Simulation summary

Crystal; Symmetry; System; Theory; Reduction limit against Ag [V]; Capacity for Ag of the first step of reduction [mAh/g]; Oxidation limit against Ag [V]; Capacity for Ag of the first step of oxidation [mAh/g]
Ag2BiO4; I41/a; metal: Ag; r²SCAN; 0.26; 19; 0.31; 110